crystal; space group; system; functional; result
In4AsNSb2; #6; -; PBEsol; atomic volume 27 Å3/atom
MnPd4Al5; #123; (110)-oriented surface, 6.4 Å film; r2SCAN; "mean nearest-neighbour distance 2.587 angstrom; slab thickness between the outermost nuclei 4.545 angstrom; minimum distance between any two atoms 2.552 angstrom"
Hf3GaN2; P63/mmc; -; HSE12; compression modulus 201 GPa
Ga6Te3Se2S; #8; -; r²SCAN+D3(BJ); "unit-cell parameter a 16.74 angstrom; b-axis length 3.900 angstrom; unit cell dimension c 12.33 angstrom"